Task: estimate the optB88-vdW//rev-vdW-DF2 result for the reaction cyclo[CCCH2CH2CCHCH2CH2]* + O* → cyclo[CCCH2CH2CCCH2CH2]* + OH* on Ir(211) (remark: the same calculation in rev-vdW-DF2 missed its lab check; a much lower path may exist).
Answer: E_act vs. separately adsorbed reactants 2.19 eV

Task: estimate the RPBE//rev-vdW-DF2 result for the reaction RhF6* + Zn* → RhF5* + ZnF* on Rh(111) (remark: the path may rise further; a lower minimum lies just before the saddle; only an estimate, as no saddle converged; the top lies below the separated reactants or products).
Answer: E_act vs. separately adsorbed reactants -0.13 eV

Q: What does rev-vdW-DF2 give for the reaction CHCCHCHCHO* + O* → CHCCHCHCO* + OH* on Mo(110) (remark: this method missed its lab check)?
A: The E_act vs. separately adsorbed reactants is 1.42 eV.

Q: What does optB88-vdW//rev-vdW-DF2 give for the Ru(0001) surface reaction between an adsorbed hfac ligand and HCOOH* that produces H(hfac)* and HCOO* (Hhfac: hexafluoroacetylacetone (enol), hfac: hexafluoroacetylacetonate) (remark: the same calculation in rev-vdW-DF2 missed its lab check; a lower minimum lies just before the saddle)?
A: The E_act vs. separately adsorbed reactants is 0.02 eV.

Q: What does r2SCAN+rVV10//rev-vdW-DF2 give for the reaction Co(EtCp)* + O* → Co(cyclo[C(CHCH3)CHCHCHCH])* + OH* on Co(0001) (remark: the same calculation in rev-vdW-DF2 missed its lab check)?
A: The E_act vs. separately adsorbed reactants is 0.78 eV.

Q: What does rev-vdW-DF2 give for TaCl2* + H* → TaCl* + HCl* on Si-terminated TaSi2(10-12) (remark: this method missed its lab check)?
A: The E_act vs. separately adsorbed reactants is 1.54 eV.

Q: What does rev-vdW-DF2 give for the reaction Ta(NH2)Br3* + H* → Ta(NH2)Br2* + HBr* on N-terminated ε-TaN(10-11) (remark: this method missed its lab check; the surface itself rearranges; only an estimate, as no saddle converged)?
A: The E_act vs. separately adsorbed reactants is 5.93 eV.

Task: estimate the rev-vdW-DF2 result for ligand transfer from Al(CH3CH(CH2)CH3)3Cl* to Ti(CH3)Cl2* giving Al(CH3CH(CH2)CH3)2Cl* and Ti(CH3CH(CH2)CH3)(CH3)Cl2* on Al-terminated Al3Ti(110) (remark: this method missed its lab check).
Answer: E_act vs. separately adsorbed reactants 0.94 eV

Task: estimate the optB88-vdW//rev-vdW-DF2 result for the reaction TiCl4* + Si* → TiCl3* + SiCl* on Si-terminated C54-TiSi2(111) (remark: the same calculation in rev-vdW-DF2 missed its lab check; the surface itself rearranges).
Answer: E_act vs. separately adsorbed reactants 0.59 eV

Q: What does r2SCAN+rVV10//rev-vdW-DF2 give for the surface reaction Ti(CH3CH(CH3)O)(NH2)(ads) + H(ads) → Ti(NH2)(ads) + CH3CH(CH3)OH(ads) on N/Ti-terminated TiN(100) (remark: the same calculation in rev-vdW-DF2 missed its lab check)?
A: The E_act vs. separately adsorbed reactants is 2.55 eV.

Task: estimate the RPBE//rev-vdW-DF2 result for the surface reaction WO2Cl2(ads) + SiH3(ads) → WO2Cl(ads) + SiH3Cl(ads) on W(110) (remark: a pose with a barely broken bond is lower).
Answer: E_act vs. separately adsorbed reactants 0.94 eV

Task: estimate the optB88-vdW//rev-vdW-DF2 result for NH3* + F* → NH2* + HF* on Al-terminated Al3Ta(110) (remark: the same calculation in rev-vdW-DF2 missed its lab check; a lower minimum lies just before the saddle).
Answer: E_act vs. separately adsorbed reactants 1.44 eV